First-principles data

r²SCAN+SOC run on orthorhombic Na3AgS2 (space group Ibam), electrons finished: Seebeck coefficient at 300 K (doping 1e+18 per cm³) = -381 μV/K, Seebeck coefficient at 300 K (doping 1e+19 per cm³) = -193 μV/K, Seebeck coefficient at 300 K (doping 1e+20 per cm³) = -59 μV/K
r²SCAN+SOC run on double perovskite Ba2YSbO6, holes finished: Seebeck coefficient at 300 K (doping 1e+18 per cm³) = 748 μV/K, Seebeck coefficient at 300 K (doping 1e+19 per cm³) = 550 μV/K, Seebeck coefficient at 300 K (doping 1e+20 per cm³) = 353 μV/K, Seebeck coefficient at 300 K (doping 1e+21 per cm³) = 166 μV/K
HSE06+SOC run on cubic HfW2O8 (space group P2_13), holes (remark: The holes are so heavy that they may hop rather than move in bands, which the calculation assumes) finished: Seebeck coefficient at 300 K (doping 1e+18 per cm³) = 757 μV/K, Seebeck coefficient at 300 K (doping 1e+19 per cm³) = 558 μV/K, Seebeck coefficient at 300 K (doping 1e+20 per cm³) = 360 μV/K, Seebeck coefficient at 300 K (doping 1e+21 per cm³) = 166 μV/K
r²SCAN+SOC run on Y2ZnPtO6 (space group P21/c), holes finished: Seebeck coefficient at 300 K (doping 1e+18 per cm³) = 627 μV/K, Seebeck coefficient at 300 K (doping 1e+19 per cm³) = 430 μV/K, Seebeck coefficient at 300 K (doping 1e+20 per cm³) = 242 μV/K, Seebeck coefficient at 300 K (doping 1e+21 per cm³) = 89 μV/K
HSE06+SOC run on SrZrV2O8 (space group P-3m1), holes finished: Seebeck coefficient at 300 K (doping 1e+18 per cm³) = 627 μV/K, Seebeck coefficient at 300 K (doping 1e+19 per cm³) = 428 μV/K, Seebeck coefficient at 300 K (doping 1e+20 per cm³) = 231 μV/K, Seebeck coefficient at 300 K (doping 1e+21 per cm³) = 65 μV/K
r²SCAN+SOC run on SrIn (space group Fdd2), electrons (remark: The undoped crystal's own electrons and holes change the coefficient by 10 μV/K or more up to 10²⁰ per cm³ at 300 K, up to 10²⁰ at 600 K and up to 10²¹ at 900 K, and the second set's often at heavier doping and lower temperature too. Those values hang on the overlap, and on giving electrons and holes the same relaxation time. r2SCAN can close a real gap. HSE06 gives these bands no gap) finished: Seebeck coefficient at 300 K (doping 1e+18 per cm³) = -39 μV/K, Seebeck coefficient at 300 K (doping 1e+19 per cm³) = -40 μV/K, Seebeck coefficient at 300 K (doping 1e+20 per cm³) = -47 μV/K, Seebeck coefficient at 300 K (doping 1e+21 per cm³) = -48 μV/K
r²SCAN+SOC run on monoclinic Sn2Nb2O7 (space group C2/m), electrons finished: Seebeck coefficient at 300 K (doping 1e+18 per cm³) = -622 μV/K, Seebeck coefficient at 300 K (doping 1e+19 per cm³) = -425 μV/K, Seebeck coefficient at 300 K (doping 1e+20 per cm³) = -239 μV/K, Seebeck coefficient at 300 K (doping 1e+21 per cm³) = -104 μV/K
HSE06+SOC run on tetragonal Ba4SrF10 (space group I4/m), electrons finished: Seebeck coefficient at 300 K (doping 1e+18 per cm³) = -405 μV/K, Seebeck coefficient at 300 K (doping 1e+19 per cm³) = -214 μV/K, Seebeck coefficient at 300 K (doping 1e+20 per cm³) = -71 μV/K
r²SCAN+SOC run on Na2MgSi5O12 (space group P2/c), holes (remark: The holes are so heavy that they may hop rather than move in bands, which the calculation assumes) finished: Seebeck coefficient at 300 K (doping 1e+18 per cm³) = 760 μV/K, Seebeck coefficient at 300 K (doping 1e+19 per cm³) = 562 μV/K, Seebeck coefficient at 300 K (doping 1e+20 per cm³) = 364 μV/K, Seebeck coefficient at 300 K (doping 1e+21 per cm³) = 175 μV/K
r²SCAN+SOC run on monoclinic K3HSe2O8 (space group C2/c), electrons finished: Seebeck coefficient at 300 K (doping 1e+18 per cm³) = -428 μV/K, Seebeck coefficient at 300 K (doping 1e+19 per cm³) = -235 μV/K, Seebeck coefficient at 300 K (doping 1e+20 per cm³) = -80 μV/K
r²SCAN+SOC run on monoclinic Sr2LaTaO6 (space group P2_1/c), holes (remark: The holes are so heavy that they may hop rather than move in bands, which the calculation assumes) finished: Seebeck coefficient at 300 K (doping 1e+18 per cm³) = 778 μV/K, Seebeck coefficient at 300 K (doping 1e+19 per cm³) = 580 μV/K, Seebeck coefficient at 300 K (doping 1e+20 per cm³) = 382 μV/K, Seebeck coefficient at 300 K (doping 1e+21 per cm³) = 185 μV/K
HSE06+SOC run on orthorhombic Cs2Zn3S4 (space group Ibam), holes finished: Seebeck coefficient at 300 K (doping 1e+18 per cm³) = 604 μV/K, Seebeck coefficient at 300 K (doping 1e+19 per cm³) = 407 μV/K, Seebeck coefficient at 300 K (doping 1e+20 per cm³) = 223 μV/K, Seebeck coefficient at 300 K (doping 1e+21 per cm³) = 94 μV/K